InGaZnO₄ (amorphous, quench rate = 3 K/ps), In atom (bonded to 5 O; 3.63 Å from the defect) at an O vacancy holding one H (charge -1; as H on metal; the missing O was bonded to 1 In and 2 Ga; nearest metals Ga at 1.6 Å, In at 1.6 Å, Ga at 2.2 Å, In at 3.1 Å and Ga at 3.6 Å) by HSE06 on r2SCAN geometries (remark: such values missed their lab check, which had only other elements; a learned potential made the glass; metals trap two of the electrons, and in HSE06 such forms are almost never as stable as charge +1; the sign means little, as η is near 1) → quadrupole coupling C_Q of ¹¹⁵In -267 MHz